Computed values

dehydrated a-SiO2 (strained, exposed Si sites, 1.4 free OH nm⁻²), C atom (in C9H24N3Zr; bonded to 3 H and N; C-N 1.44 Å; one of 2 alike) of reacted Zr(NEtMe)4 (split into C9H24N3Zr (on O and Si) and C3H8N (on Si)), coverage 0.69 × 10¹⁴ cm⁻²
functional: PBEsol ΔSCF on r2SCAN+rVV10 geometries
remark: not checked against measurements; one small patch, and a learned potential made the glass; the surface is metastable, as it has a lower form; other products may be lower
carbon 1s core-level binding-energy shift relative to gas-phase TEMAZ C bonded to 3 H and N, averaged over 4 atoms: 0.10 eV